Computed values

- Ir1 Ru2 W1 (Ama2, No. 40): r²SCAN partial DOS of W 5d states at E_F per eV and W atom 0.31, partial DOS of Ru 4d states at E_F per eV and Ru atom 0.76, partial DOS of Ir 5d states at E_F per eV and Ir atom 0.39
- FrTl4F5 (C2/m): HSE calculated energy gap 4.0 eV
- Hf1 Mg1 Zr2 (R-3m, No. 166): r²SCAN N(E_F) including spin-orbit coupling 1.05 per eV per atom, cohesive energy with SOC 4.67 eV/atom
- Al1 Cu5 Sc6 (Cmmm, No. 65): r²SCAN 11 component of the elastic stiffness tensor in Voigt notation 156 GPa, 12 component of the elastic stiffness tensor in Voigt notation 49.5 GPa, 13 component of the elastic stiffness tensor in Voigt notation 76.0 GPa, 22 component of the elastic stiffness tensor in Voigt notation 158 GPa, 23 component of the elastic stiffness tensor in Voigt notation 68.4 GPa, 33 component of the elastic stiffness tensor in Voigt notation 128 GPa
- Co1 Ir1 V1 Zn1 (F-43m, No. 216): r²SCAN magnitude of the spin contribution to the cobalt magnetic moment in the presence of SOC 1.60 Bohr magnetons
- Cu1 Na1 Se1 (P4/nmm, No. 129): r²SCAN energy above hull (E_hull) 41 meV atom⁻¹, atomization energy per atom 3.22 eV/atom, density 4.90 g/cm^3
- Cs3 O5 Re1 (Cmcm, No. 63): r²SCAN principal EFG component V_zz at the Re site -42.1 ×10²¹ V/m², η_Q(Re) 0.24, Re NQCC (absolute value) 1973 MHz, highest zero-field quadrupole resonance frequency of the Re nuclei 585 MHz
- CaMgZn (Pnma): r²SCAN interband part of Im ε(ω) at a photon energy of 0.5 eV 115, interband part of Im ε(ω) at a photon energy of 0.75 eV 53, interband part of Im ε(ω) at a photon energy of 1 eV 32, interband part of Im ε(ω) at a photon energy of 1.25 eV 29, interband part of Im ε(ω) at a photon energy of 1.5 eV 24, interband part of Im ε(ω) at a photon energy of 2 eV 8.9
- Au2 In1 Sn3 (Ibam, No. 72): r²SCAN principal EFG component V_zz at the In site -25.8 ×10²¹ V/m², η_Q(In) 0.27, In NQCC (absolute value) 482 MHz, highest zero-field quadrupole resonance frequency of the In nuclei 79.8 MHz
- Na3AlF6 (Immm): r2SCAN + spin-orbit coupling valence-band spin-splitting energy 0.00 meV, spin-splitting parameter α of the valence band 0.00 eV Å, spin splitting of the conduction band 0.00 meV, SOC-induced spin-splitting parameter α (conduction band) 0.00 eV Å
- ZrTa2Al4 (I4/mmm): r²SCAN N(E_F) including spin-orbit coupling 0.21 per eV per atom, cohesive energy with SOC 5.42 eV/atom
- dicesium uranium hexachloride (P-3m1, No. 164): r2SCAN+U barycentre of the filled part of the Cl 3p band referenced to the valence band edge E_v -2.48 eV
- Cr5 P4 (I4/m, No. 87): r²SCAN 16 component of the elastic stiffness tensor in Voigt notation 17.1 GPa
- Cr1 Nb5 Ru4 (P4/mmm, No. 123): r²SCAN shear elastic modulus 79.8 GPa, elastic modulus 215 GPa, Poisson ratio 0.35, density 9.79 g/cm^3, modulus of hydrostatic compression 233 GPa, A_U 0.29
- Mo1 Se3 Te1 W1 (P3m1, No. 156): r2SCAN+rVV10 calculated minimum vertical gap between the valence and conduction bands 0.76 eV, calculated E_g^SOC 0.62 eV
- Bi3 La1 Sn2 (Pmc21, No. 26): r2SCAN+rVV10 N(E_F) including spin-orbit coupling 0.33 per eV per atom